First-principles data

Q: What does PBE+D3 give for a 2D slab of SnSe₂ (stannic selenide)?
A: The theoretical Eg (direct) is 1.185 eV.

Q: What does r²SCAN give for a 2D slab of ScSbSe₂Te (two layers, parallel, Te over a deeper Se) (remark: doubtful: the smearing may have much effect on the result)?
A: The ionization energy is 3.8 eV.

Task: estimate the LDA result for a 2D slab of ordered GaSe₀.₅S₀.₅ (two layers, turned 180°, S over Se).
Answer: theoretical Eg (direct) 1.725 eV

Q: What does MACE-MPA-0 (machine-learned potential) give for RuBiO₃ in R3c?
A: The volume is 13 A^3/atom.